Calculated properties

| crystal | symmetry | functional | remark | result |
|---|---|---|---|---|
| CdIn<sub>2</sub>S<sub>4</sub> | I4/m, #87 | TPSS | doubtful: it includes the strain energy of another functional's geometry | formation energy per atom -0.51 eV atom⁻¹ |
| Sr4Mn4Sn3Ge | I4mm | GGA-PBEsol | not the ground state | V/N 25.5 Å^3/atom |
| Sc<sub>3</sub>MgAg<sub>2</sub> | P4/mmm, #123 | HSE | - | V/N 21.3 Å^3/atom |
| AgInSn | R-3m | r²SCAN | - | density of states within about 0.2 eV of the Fermi energy 0.394 states/eV per atom; orientationally averaged unscreened plasma frequency 7.077 eV; ab-plane unscreened plasma frequency 6.905 eV; ħω_p,c 7.408 eV; directionally averaged resistivity–mean free path product 11.27 10⁻¹⁶ Ω m²; in-plane ρ<sub>0</sub> × λ (⊥ c) 11.51 10⁻¹⁶ Ω m² |